Simulation summary

formula  case  theory  mean Bader net atomic charge on lanthanum [e]  mean Bader net atomic charge on hafnium [e]  mean Bader net atomic charge on phosphorus [e]  mean Bader net atomic charge on oxygen [e]
antipolar orthorhombic (Pbca) HfO2 co-doped with 9.38 cat.% La and 9.38 cat.% P  stress-free, one quasi-random Hf26La3P3O64 cell  r2SCAN+rVV10  2.16  2.72  3.77  -1.38